Computed values

an isolated pair of neutral Sb and Cs atoms, lowest electronic state found, relative to the separate atoms; scalar-relativistic Hartree-Fock (remark: not checked against measurements); interaction energy (1.4 Å apart): 77.49 eV; interaction energy (1.5 Å apart): 55.56 eV; interaction energy (1.6 Å apart): 39.91 eV; interaction energy (1.8 Å apart): 20.72 eV; interaction energy (2 Å apart): 11.02 eV; interaction energy (2.2 Å apart): 6.161 eV
an isolated pair of neutral B and Ti atoms, lowest electronic state found, relative to the separate atoms; scalar-relativistic CCSD(T) (remark: not checked against measurements); interaction energy (0.35 Å apart): 725.4 eV; interaction energy (0.4 Å apart): 520.4 eV; interaction energy (0.45 Å apart): 386.4 eV; interaction energy (0.5 Å apart): 294.1 eV; interaction energy (0.6 Å apart): 174.0 eV; interaction energy (0.7 Å apart): 100.7 eV
an isolated pair of neutral Zr and Ba atoms, lowest electronic state found, relative to the separate atoms; scalar-relativistic r2SCAN (remark: not checked against measurements); interaction energy (0.35 Å apart): 8507.2 eV; interaction energy (0.4 Å apart): 5843.8 eV; interaction energy (0.45 Å apart): 4200.6 eV; interaction energy (0.5 Å apart): 3120.7 eV; interaction energy (0.6 Å apart): 1792.7 eV; interaction energy (0.7 Å apart): 1044.8 eV
bromine–niobium neutral-atom pair in isolation, lowest electronic state found, relative to the separate atoms; scalar-relativistic MP2 (remark: not checked against measurements; less sure, as one determinant describes the pair poorly); interaction energy (1.8 Å apart): 2.160 eV
fluorine–germanium neutral-atom pair in isolation, lowest electronic state found, relative to the separate atoms; scalar-relativistic PBE0 (remark: not checked against measurements); interaction energy (1 Å apart): 36.33 eV; interaction energy (1.1 Å apart): 18.08 eV; interaction energy (1.2 Å apart): 7.432 eV; interaction energy (1.3 Å apart): 1.320 eV; interaction energy (1.4 Å apart): -2.105 eV; interaction energy (1.5 Å apart): -3.941 eV
cobalt–tantalum neutral-atom pair in isolation, lowest electronic state found, relative to the separate atoms; scalar-relativistic LDA (remark: not checked against measurements; lacks spin-orbit coupling, which matters here); interaction energy (1 Å apart): 120.9 eV; interaction energy (1.1 Å apart): 68.69 eV; interaction energy (1.2 Å apart): 37.48 eV; interaction energy (1.3 Å apart): 18.73 eV; interaction energy (1.4 Å apart): 7.685 eV; interaction energy (1.5 Å apart): 1.317 eV
hydrogen–lutetium neutral-atom pair in isolation, lowest electronic state found, relative to the separate atoms; scalar-relativistic PBE0 (remark: not checked against measurements); interaction energy (0.3 Å apart): 484.2 eV; interaction energy (0.35 Å apart): 330.1 eV; interaction energy (0.4 Å apart): 233.4 eV; interaction energy (0.45 Å apart): 169.1 eV; interaction energy (0.5 Å apart): 124.6 eV; interaction energy (0.6 Å apart): 69.96 eV
technetium–ruthenium neutral-atom pair in isolation, lowest electronic state found, relative to the separate atoms; scalar-relativistic MP2 (remark: not checked against measurements); interaction energy (1 Å apart): 180.2 eV; interaction energy (1.1 Å apart): 105.5 eV; interaction energy (1.2 Å apart): 60.36 eV; interaction energy (1.3 Å apart): 32.59 eV
an isolated pair of neutral Cr and Hg atoms, lowest electronic state found, relative to the separate atoms; scalar-relativistic r2SCAN (remark: not checked against measurements); interaction energy (1.3 Å apart): 50.86 eV; interaction energy (1.4 Å apart): 34.27 eV; interaction energy (1.5 Å apart): 23.33 eV; interaction energy (1.6 Å apart): 15.85 eV; interaction energy (1.8 Å apart): 6.902 eV; interaction energy (2 Å apart): 2.755 eV
helium–osmium neutral-atom pair in isolation, lowest electronic state found, relative to the separate atoms; scalar-relativistic MP2 (remark: not checked against measurements; lacks spin-orbit coupling, which matters here); interaction energy (0.6 Å apart): 140.1 eV; interaction energy (0.7 Å apart): 81.04 eV; interaction energy (0.8 Å apart): 48.15 eV; interaction energy (0.9 Å apart): 28.87 eV; interaction energy (1 Å apart): 17.30 eV; interaction energy (1.1 Å apart): 10.38 eV
single gas-phase pair of neutral Re atoms, lowest electronic state found, relative to the separate atoms; scalar-relativistic LDA (remark: not checked against measurements; lacks spin-orbit coupling, which matters here); interaction energy (1.8 Å apart): -3.936 eV; interaction energy (2 Å apart): -5.690 eV
indium–hafnium neutral-atom pair in isolation, lowest electronic state found, relative to the separate atoms; scalar-relativistic ωB97M-V (remark: not checked against measurements); interaction energy (0.9 Å apart): 419.7 eV; interaction energy (1 Å apart): 263.4 eV